DFT results

## PH2 adsorbed on the Ru (0001) facet
optB88-vdW//rev-vdW-DF2 results
remark: the same calculation in rev-vdW-DF2 missed its lab check
formation energy relative to PH3(g) and H2(g): -2.03 eV

## CH3CH adsorbed on Rh(111)
optB88-vdW//rev-vdW-DF2 results
remark: the same calculation in rev-vdW-DF2 missed its lab check; some starts fell apart, so it may be short-lived
formation energy relative to CH4(g) and H2(g): 1.18 eV

## Mo(cyclo[C(CH2)CHCHCHCHCH])(PhMe) adsorbed on Mo(110)
RPBE//rev-vdW-DF2 results
remark: the same calculation in rev-vdW-DF2 missed its lab check
formation energy referenced to solid Mo and gas-phase CH4 and H2: 15.76 eV

## N on O's site in amorphous InGaZnO4 (cooled at 3 K/ps), at an O site originally bonded to Ga at 1.84 Å, Ga at 1.86 Å, In at 2.20 Å, Fermi level at the conduction band minimum, against ½N2 and ½O2
DD-PBE0 results
remark: a learned potential made the glass; not checked against measurements, and a related check on crystals missed; a single hole may be bound too weakly; one site in one model
formation energy of the defect in the 0 charge state: 4.66 eV